Computed values

With r2SCAN+rVV10, we obtain for tetragonal CaGeN$_2$ (I-42d) a static relative permittivity of 14.

Calculations on rhombohedral MgSb$_2$I$_2$ (R-3m) (temperature: 300, bands: hse06, carriers: holes, doping: 19) with perturbation theory (r2SCAN) yield an electronic contribution to the dielectric constant as entered in AMSET of 6.8.

With r²SCAN, we obtain for hexagonal intermetallic Ca$_2$Mg$_3$Al (P6$_3$/mmc) a total magnetic moment per atom of 0.0 Bohr magnetons per atom.

Calculations on orthorhombic BaTaO$_3$F (Cmc2$_1$) with r²SCAN yield an enthalpy of formation of -3.5 eV per atom.

Calculations on tetragonal KBe$_4$As$_3$ (potassium beryllium arsenide) (P4/mmm) with r²SCAN (remark: without LO-TO splitting) yield a top zone-centre optical mode of 563 1/cm.

Calculations on tetragonal CrTeI (I4$_1$md) with HSE06 yield a calculated min. direct gap of 1.39 eV.

With r²SCAN, we obtain for monoclinic Th$_2$Mo$_2$C$_3$ (thorium molybdenum carbide) (C2/m) a r2SCAN plasma frequency of 2.54 eV, a r2SCAN resistivity of a square wire of width 8 nm at 300 K of 81.1 uOhm cm, an electrical resistivity due to phonon scattering at 77 K, calculated with Ziman's formula and the r2SCAN functional of 4.74 uOhm cm, a r2SCAN relative temperature coefficient of the electron-phonon resistivity, d(ln ρ)/dT, at 300 K of 0.436 % per K, an electron transport lifetime τ$_{tr}$ at 300 K (Drude model, r2SCAN) of 17.6 fs and a resistivity anisotropy ρ$_{max}$/ρ$_{min}$ (r2SCAN) of 2.23.

With r2SCAN, averaged at 300 K, we obtain for rhombohedral MgGa$_2$GeO$_6$ (R3) a direction-averaged hole mass of 2.66 m₀.

Calculations on tetragonal RbNaH$_2$ (rubidium sodium hydride) (P4/nmm) with HSE06 yield a calculated band gap E$_g$ of 3.8 eV.

Calculations on monoclinic NaHg$_2$InO$_4$ (sodium mercury indium oxide) (C2/m) (gap: HSE06, wavelength: 589, thickness: 500) with an independent-particle absorption spectrum (r2SCAN, shifted to HSE06's gap) yield a calculated absorption onset relative to the band gap of 0.50 eV, a refractive index at a wavelength of 589 nm of 2.17 and a birefringence at 589 nm of 0.396.

With r2SCAN, static, by perturbation theory, we obtain for orthorhombic Ba$_2$TiO$_4$ (barium titanium oxide) (Fmm2) a static powder SHG coefficient of 3.77 pm/V and a maximum static nonlinear optical coefficient d over all directions for parallel polarisations of 6.37 pm/V.

With r²SCAN, we obtain for orthorhombic ZnBeGe$_2$O$_6$ (C222) a volume of 14 Å³/atom.

With PBE, we obtain for trigonal K$_4$Cl (potassium chloride) (P-3m1) a ρ of 1.11 g cm⁻³, an energy above the lowest-energy combination of other phases of 43 meV per atom, a cohesive energy of the solid of 1.74 eV per atom and a DOS at the Fermi level of 0.51 per eV per atom.

Calculations on hexagonal intermetallic LiCuAl (P-62m) with PBE yield an enthalpy of formation of -0.2 eV per atom.

Calculations on Na6OSe2 (I4/mmm) with HSE06+D3 yield an enthalpy of formation of -1.2 eV per atom.

With HSE06, we obtain for LiCaN (P4/nmm) a calculated min. direct gap of 2.44 eV.

Calculations on CdI2-type TiTe$_2$ with r2SCAN+rVV10, from the optical spectrum yield a plasma frequency of the conduction electrons of 2.75 eV.

Measurements on CsMgI3 (P63/mmc) find a band gap of 4.8 eV (CsNiCl3 type, approximate value). With HSE06, we obtain for hexagonal CsMgI$_3$ (cesium magnesium iodide) (P6$_3$/mmc) a calculated band gap E$_g$ of 4.0 eV.

Calculations on tetragonal Rh$_2$H$_3$ (rhodium hydride) (P-4m2) with PBEsol yield a ρ of 9.33 g cm⁻³ and a DOS at the Fermi level of 0.82 per eV per atom.

Calculations on tetragonal intermetallic Mg$_2$PdIn$_2$ (P4/mmm) with r2SCAN+rVV10 yield an enthalpy of formation of -0.4 eV per atom.

Calculations on Mn3As2 (P42/nmc) with r2SCAN+rVV10 yield an electron density-of-states effective mass of 3.95 m₀, a lightest principal electron mass of 1.89 m₀, a largest principal value of the conduction-band effective mass tensor of 3.51 m₀, a vertical energy gap from the conduction band edge to the next band up of 0.00 eV, a hole density-of-states effective mass of 2.48 m₀ and a hole effective mass in the lightest direction of 0.45 m₀.

With the Bethe-Salpeter equation (on r2SCAN's bands), we obtain for cubic K$_4$TaSe$_4$F (P-43m) (gap: HSE06) a Bethe-Salpeter binding energy E$_b$ of the first singlet exciton of 1.745 eV, an energy of the first bright exciton relative to the lowest singlet exciton of 252 meV, a splitting between the lowest singlet and the first non-dark singlet of 252 meV, a total oscillator strength density of the lowest-lying bright exciton of 0.61 per nm³, a first bright exciton's oscillator strength in its most strongly absorbed polarisation of 0.6 per nm³ and an energy of the lowest singlet exciton relative to the lowest triplet of 285.0 meV.

Calculations on PdRhO2 (R-3m) with r²SCAN yield a volume of 12 Å³/atom.

Calculations on RuGa2 (I4/mmm) with r2SCAN+rVV10, from the Fermi surface yield an average plasma frequency of 1.67 eV.

With r2SCAN+rVV10, we obtain for orthorhombic AlB$_3$O$_6$ (Iba2) an enthalpy of formation of -2.6 eV per atom.

With r²SCAN, we obtain for hexagonal Lu$_3$Si$_3$C$_2$H (P-62m) an enthalpy of formation of -0.2 eV per atom.

Calculations on HoTiO3 (Pnma) (compare: elements) with RPBE (remark: 4f moments left out) yield a highest RPBE on-site magnetic moment of 0.66 Bohr magnetons.

In the lab, PdH (Fm-3m) shows a cohesive energy of 3.29 eV per atom. Calculations on cubic PdH (palladium hydride) (Fm-3m) with PBE yield a ρ of 10.11 g cm⁻³, an energy above the lowest-energy combination of other phases of 24 meV per atom, a cohesive energy of the solid of 3.05 eV per atom and a DOS at the Fermi level of 0.25 per eV per atom.

With r²SCAN, we obtain for FePSe (P21/c) a phonon thermal conductivity κ$_{ph}$ in the direction where it is highest, from the Boltzmann equation with r2SCAN at 300 K of 33.44 W/m·K, a mean free path above which phonons carry half of the heat at 300 K (Boltzmann transport, r²SCAN) of 88.8 nm, a κ$_L$ (avg., isotopically pure, 300 K, r2SCAN-BTE) of 32.77 W/m·K and a four-phonon scattering rate of heat-carrying phonons normalized to their total rate at 300 K (Boltzmann equation, r2SCAN functional) of 3 %.

Calculations on Mo2TeO8 (P-3m1) with QSGW yield a QSGW direct band gap of 4.77 eV.

Calculations on rhombohedral Ca$_2$Ag$_2$I (calcium silver iodide) (R-3m) with r2SCAN+rVV10 yield a width of the energy window where the principal components of Re ε differ in sign of 0.70 eV, a C* value in CIELAB colour space of 15, a CIELAB lightness of 75, an a* (+ red, − green) of -1, a CIELAB yellow-blue coordinate b* of 15 and a minimum plasma frequency over polarization directions of 1.94 eV.

With PBEsol, we obtain for hexagonal intermetallic CaGaSn (P6$_3$/mmc) a total magnetic moment per atom of 0.0 Bohr magnetons per atom.